First-principles data

a free-standing (110) film of 8 cation layers cut from polar orthorhombic (Pca21) Hf0.5Zr0.5O2, polar axis c, Hf and Zr in alternate planes, with 1 HF taken up on each face per 37 Å² cell by LDA on r2SCAN+rVV10 geometries (remark: not checked against measurements; sensitive to the arrangement of H) → magnitude of the vacuum-level step across the film 0.01 eV
free-standing HfO2 slab (parent phase: tetragonal P42/nmc, orientation: (101), cation layers: 5), indexed with a = 3.6 Å, b = 3.6 Å, c = 5.2 Å, 4 × (O → NH) per 45 Å² on each surface by PBEsol on r2SCAN+rVV10 geometries (remark: not checked against measurements; it may have no barrier to the lower form; sensitive to the arrangement of H; only metastable) → magnitude of the vacuum-level step across the film 0.01 eV
free-standing ZrO2 slab (parent phase: monoclinic P21/c, orientation: (-101), cation layers: 8), 35 Å² surface cell, 1 HCl added to each of the top and bottom faces by LDA on r2SCAN+rVV10 geometries (remark: not checked against measurements; sensitive to the arrangement of H) → magnitude of the vacuum-level step across the film 0.00 eV
a free-standing (100) film of 6 cation layers cut from rutile (P42/mnm) TiO2, 2×2 cell, with 8 H2O taken up on each face per 54 Å² cell by r2SCAN on r2SCAN+rVV10 geometries (remark: not checked against measurements; some molecules are loosely bound and turn easily; sensitive to the arrangement of H) → magnitude of the vacuum-level step across the film 0.02 eV